Simulation summary

Calculations on Pb2BiTaO6 (space group No. 38) with GGA-PBEsol yield a largest Ta–ligand distance in the first coordination shell of 1.916 Å. Calculations on GaTaSe4 (space group P2/m) (+3% uniaxial strain along [001]) with PBE+D3(BJ) yield a largest Ta–ligand distance in the first coordination shell of 2.618 Å and an average strain perpendicular to the loading direction of -0.692 %. With r²SCAN, we obtain for TaSiC2 (space group Pm) (-2.25% uniaxial strain along [001]) a largest Ta–ligand distance in the first coordination shell of 2.160 Å and an average strain perpendicular to the loading direction of 0.752 %. Calculations on TaW6Mo (space group P2/m) (-1% biaxial strain in the (001) plane) with GGA-PBEsol yield a largest Ta–ligand distance in the first coordination shell of 2.799 Å and an out-of-plane strain normal to (001) of 0.969 %. With r²SCAN, we obtain for ordered LaTa0.5Nb0.5O4 (space group No. 5) (ε_biax = -2.25% in the (100) plane) a largest Ta–ligand distance in the first coordination shell of 1.945 Å and an out-of-plane strain normal to (100) of 1.910 %. Calculations on M'-YTaO4 (ε_biax = +1% in the (100) plane) with GGA-PBEsol yield a largest Ta–ligand distance in the first coordination shell of 2.197 Å and an out-of-plane strain normal to (100) of -0.681 %. With r²SCAN, we obtain for ZrTa7C8 (space group No. 10) (external pressure of 2.5 GPa) a largest Ta–ligand distance in the first coordination shell of 2.248 Å and a relative change in volume ΔV/V_0 of -0.761 %. With r²SCAN, we obtain for TaW (space group No. 67) (ε_biax = -1% in the (100) plane) a largest Ta–ligand distance in the first coordination shell of 3.274 Å and an out-of-plane strain normal to (100) of 0.962 %.